Q: What does PBEsol give for CdO (space group I4/m, No. 87) (+3.6% uniaxial strain along [100])?
A: The frequency of the lowest Γ-point optical mode (negative values denote imaginary frequencies) is 40.38 cm⁻¹.